Compound; System; Method; Remark; Electronic energy of the triplet state with respect to the singlet state [eV]
gaseous ScH; name: scandium monohydride; PBE0-D3(BJ)//ωB97X-D3(BJ); a ground state's spin is unsure; -0.02
gaseous W(OH)3⁺; singlet, cation of: trihydroxotungsten; PBE0-D3(BJ)//ωB97X-D3(BJ); -; 0.22
gaseous NbO(OMe)2⁻; singlet, anion of: dimethoxooxoniobium; ωB97M-V//ωB97X-D3(BJ); -; 0.45
gaseous ZrOCl⁻; singlet, anion of: chlorooxozirconium; PBE0-D3(BJ)//ωB97X-D3(BJ); -; 0.15
gaseous RuBr(CO)2⁺; singlet, cation of: bromodicarbonylruthenium; ωB97M-V//ωB97X-D3(BJ); -; 0.32
gaseous CMe2; name: dimethylcarbon; B2GP-PLYP-D3(BJ)//ωB97X-D3(BJ); a ground state's spin is unsure; 0.00
gaseous ZrCl2Br⁻; singlet, anion of: bromodichlorozirconium; r²SCAN-D4//ωB97X-D3(BJ); a ground state's spin is unsure; -0.04
gaseous ZrMeCl2⁻; singlet, anion of: dichloro(methyl)zirconium; ωB97M-V//ωB97X-D3(BJ); a ground state's spin is unsure; 0.14
gaseous Ru(OAc)3⁻; singlet, anion of: tris(acetato)ruthenium; ωB97M-V//ωB97X-D3(BJ); -; 0.46
gaseous WF3Cl; name: chlorotrifluorotungsten; B2GP-PLYP-D3(BJ)//ωB97X-D3(BJ); a ground state's spin is unsure; 0.16
gaseous Zr(MeCp)2Me⁻; singlet, anion of: methylbis(methylcyclopentadienyl)zirconium; PBE0-D3(BJ)//ωB97X-D3(BJ); a ground state's spin is unsure; 0.00
gaseous Ti(OiPr)3⁻; singlet, anion of: triisopropoxotitanium; PBE0-D3(BJ)//ωB97X-D3(BJ); -; 0.09
gaseous Ir(CO)(CNMe)⁺; singlet, cation of: carbonyl(methyl isocyanide)iridium; r²SCAN-D4//ωB97X-D3(BJ); "a ground state's spin is unsure; the ion may have a lower form"; 0.32
gaseous Ta(NtBu)(NEt2); name: (tert-butylimido)(diethylamido)tantalum; PBE0-D3(BJ)//ωB97X-D3(BJ); -; 0.33
gaseous LaF2⁻; singlet, anion of: lanthanum difluoride; PBE0-D3(BJ)//ωB97X-D3(BJ); the ion may have a lower form; 0.32
gaseous IrMeCl3⁺; singlet, cation of: trichloro(methyl)iridium; r²SCAN-D4//ωB97X-D3(BJ); -; 0.29
gaseous La(OH)2⁻; singlet, anion of: dihydroxolanthanum; B2GP-PLYP-D3(BJ)//ωB97X-D3(BJ); -; 0.52
gaseous HfH(NMe2); name: (dimethylamido)hydridohafnium; r²SCAN-D4//ωB97X-D3(BJ); the spin-orbit correction may lower a closed shell slightly too much; 0.27
gaseous Pd(allyl)⁻; singlet, rearranged, anion of: (allyl)palladium; PBE0-D3(BJ)//ωB97X-D3(BJ); -; 0.47
gaseous ReS3⁺; singlet, cation of: rhenium trisulfide; PBE0-D3(BJ)//ωB97X-D3(BJ); -; 0.13
gaseous Nb(NtBu)F2⁻; singlet, anion of: (tert-butylimido)difluoroniobium; r²SCAN-D4//ωB97X-D3(BJ); -; 0.15
gaseous Rh(C2H4)⁻; singlet, anion of: (ethylene)rhodium; B2GP-PLYP-D3(BJ)//ωB97X-D3(BJ); -; 0.14
gaseous Mo(NtBu)2Me⁻; singlet, anion of: bis(tert-butylimido)(methyl)molybdenum; B2GP-PLYP-D3(BJ)//ωB97X-D3(BJ); a ground state's spin is unsure; 0.26
gaseous ZrCl2(OEt)⁻; singlet, anion of: dichloro(ethoxo)zirconium; B2GP-PLYP-D3(BJ)//ωB97X-D3(BJ); -; 0.33